Calculated properties

At the r2SCAN level, Lu2(CN2)3 (space group R-3c) shows a bulk modulus B of 85 GPa.

According to r2SCAN, tetragonal Ti2TaCN2 (space group P4/nmm) has a bulk modulus B of 308 GPa.

At the r2SCAN level, Ti3P-type Ta3Si shows a bulk modulus B of 221 GPa.

At the r2SCAN level, BaAu2SnSe4 (space group I222) shows a bulk modulus B of 28 GPa.